Simulation summary

Q: What does DFT-PBEsol give for ordered Mg0.75Hg0.25Se (Cmmm, no. 65)?
A: The computed band gap is 0.00 eV.

Q: What does Hartree-Fock give for YSc2In3S6 (C2/m)?
A: The computed band gap is 5.71 eV.

Task: estimate the r²SCAN+D3(BJ) result for Al4HgIn3Zn4 (I4mm, no. 107).
Answer: computed band gap 0.00 eV

Q: What does HLE17 give for CsHS (P21/m, no. 11) (-0.5% equibiaxial strain in (010))?
A: The computed band gap is 4.53 eV.